Task: estimate the MS0 result for a Zn-on-B substitution in SrB2F8 (No. 12) (1 of 8 replaced).
Answer: cell spin magnetic moment 1 Bohr magnetons and largest on-site spin moment 0.237 Bohr magnetons

Task: estimate the vdW-DF2 result for a neutral La vacancy in La2CrIr3P4 (P-4m2) (30-atom cell) (remark: not the ground state; doubtful).
Answer: cell spin magnetic moment 6.8 Bohr magnetons

Task: estimate the optB88-vdW result for an Ir-on-Ti substitution in ilmenite-type ZnTiO3 (No. 148) (doped with 25% iridium).
Answer: cell spin magnetic moment 0.997 Bohr magnetons and largest on-site spin moment 0.574 Bohr magnetons

Q: What does HLE17 give for a Pb-on-Mo substitution in La2MoO6 (No. 142) (1 of 4 replaced)?
A: The cell spin magnetic moment is 2 Bohr magnetons and the largest on-site spin moment is 0.220 Bohr magnetons.

Task: estimate the DFT-LDA result for an I-on-S substitution (site 2 of 2) in SiS2 (No. 14) (1 of 24 replaced).
Answer: cell spin magnetic moment 1 Bohr magnetons and largest on-site spin moment 0.409 Bohr magnetons

Task: estimate the r²SCAN result for a neutral Ru-on-Li antisite (8-fold site) in Li4RuH6 (R-3c) (44-atom cell).
Answer: cell spin magnetic moment 1 Bohr magnetons and largest on-site spin moment 0.500 Bohr magnetons

Task: estimate the PBEsol+SOC result for a Ni-on-Sb substitution (next to 3 Se and 3 Te) in Sb2Se2Te (No. 160) (1 of 14 replaced) (remark: doubtful: the moment doesn't fit the electron count, so bands are partly filled on this k-mesh).
Answer: cell spin magnetic moment 1.176 Bohr magnetons, largest on-site spin moment 0.666 Bohr magnetons and maximum on-site orbital magnetic moment (absolute value) 0.056 Bohr magnetons

Q: What does TASK give for a Li-on-Cd substitution in Mg2CdHgSe4 (No. 156) (1 of 4 replaced) (remark: doubtful: the moment doesn't fit the electron count, so bands are partly filled on this k-mesh)?
A: The cell spin magnetic moment is 0.569 Bohr magnetons and the largest on-site spin moment is 0.060 Bohr magnetons.

Task: estimate the HSEsol result for neutral Sn on the Fe site (next to 8 Fe and 3 Sn) in Fe5Sn (No. 164) (periodic cell with 36 atoms) (remark: doubtful).
Answer: cell spin magnetic moment 79.69 Bohr magnetons

Task: estimate the GGA-PBEsol result for a neutral Al vacancy defect (site 3 of 8) in Al8PAs5Sb2 (No. 8) (periodic cell with 32 atoms) (remark: doubtful: the moment doesn't fit the electron count, so bands are partly filled on this k-mesh).
Answer: cell spin magnetic moment 0.635 Bohr magnetons and largest on-site spin moment 0.140 Bohr magnetons

Task: estimate the SOGGA result for a neutral Ga vacancy (site 3 of 4) in InGa4N5 (Cm) (30-atom cell).
Answer: cell spin magnetic moment 3.001 Bohr magnetons and largest on-site spin moment 0.458 Bohr magnetons

Task: estimate the GGA-PBEsol result for a Si-on-As substitution in Fe3As (No. 223) (1 of 8 replaced) (remark: doubtful).
Answer: cell spin magnetic moment 54.02 Bohr magnetons

Task: estimate the HSE result for a Fe-on-Ir substitution in SrCa2LaIr (No. 10) (1 of 6 replaced) (remark: doubtful).
Answer: cell spin magnetic moment 2.656 Bohr magnetons

Task: estimate the rVV10 result for a neutral Ga vacancy defect (site 2 of 3) in InGa3Te3S (No. 156) (periodic cell with 32 atoms) (remark: doubtful).
Answer: cell spin magnetic moment 0.284 Bohr magnetons and largest on-site spin moment 0.033 Bohr magnetons

Q: What does rev-vdW-DF2 give for Te substituting for As in BaPdAsO5 (C2/c) (1 in 4) (remark: doubtful)?
A: The cell spin magnetic moment is 0.000 Bohr magnetons and the largest on-site spin moment is 0.000 Bohr magnetons.

Q: What does r²SCAN give for a neutral native Sc interstitial in ScGaAlN3 (No. 36) (periodic cell with 24 atoms)?
A: The cell spin magnetic moment is 1 Bohr magnetons and the largest on-site spin moment is 0.060 Bohr magnetons.

Task: estimate the rMS-RPBEl result for Pb substituting for Tl (site 1 of 2) in RbLaTl2I6 (R3) (1 in 6).
Answer: cell spin magnetic moment 1 Bohr magnetons and largest on-site spin moment 0.318 Bohr magnetons

Task: estimate the DFT-LDA result for a neutral Zn vacancy (site 1 of 2) in CdZn2O3 (P21) (24-atom cell) (remark: doubtful: the moment doesn't fit the electron count, so bands are partly filled on this k-mesh).
Answer: cell spin magnetic moment 1.75 Bohr magnetons and largest on-site spin moment 0.331 Bohr magnetons

Task: estimate the GAM result for an Al-on-Zn substitution in ZnTiSiO5 (No. 9) (1 of 4 replaced).
Answer: cell spin magnetic moment 1 Bohr magnetons and largest on-site spin moment 0.722 Bohr magnetons

Task: estimate the r²SCAN result for a neutral Ca vacancy defect in Ca4Sb2S (No. 122) (periodic cell with 28 atoms) (remark: doubtful).
Answer: cell spin magnetic moment 0.454 Bohr magnetons and largest on-site spin moment 0.198 Bohr magnetons

Q: What does GGA-PBEsol give for a Cl-on-Se substitution in Sr2Mn2OSe2F2 (No. 139) (1 of 8 replaced) (remark: doubtful)?
A: The cell spin magnetic moment is 0.000 Bohr magnetons and the largest on-site spin moment is 3.781 Bohr magnetons.

Task: estimate the DFT-LDA result for Al substituting for Sn in SnGeO2 (P4/nmm) (1 in 8) (remark: doubtful: the moment doesn't fit the electron count, so bands are partly filled on this k-mesh).
Answer: cell spin magnetic moment 0.804 Bohr magnetons and largest on-site spin moment 0.078 Bohr magnetons

Q: What does HSE12 give for a vanadium-on-Ta substitution in HfTaSnSe6 (No. 156) (1 of 4 replaced)?
A: The cell spin magnetic moment is 2 Bohr magnetons and the largest on-site spin moment is 1.919 Bohr magnetons.

Q: What does r²SCAN give for a Ga-on-Mg substitution in MgO (doped with 3.7% gallium) (remark: doubtful)?
A: The cell spin magnetic moment is 1 Bohr magnetons and the largest on-site spin moment is 0.409 Bohr magnetons.